First-principles data

compound & symmetry & case & theory & theoretical min. direct gap [eV] \\
\hline
KAsF$_6$ (010) & C2/m & t$_{film}$ = 11.5 Å & DFT (PBEsol) & 5.546 \\
NaCuBrI & P3m1 & - & hybrid DFT (HSE06) & 2.870 \\
Cs$_2$MgSnTe$_4$ (100) & I$\bar{4}$2m & t$_{film}$ = 13.6 Å & hybrid DFT (HSE06) & 2.239 \\
CuCdGaS$_3$ (010) & Cm & t$_{film}$ = 5.7 Å & hybrid DFT (HSE06) & 2.327 \\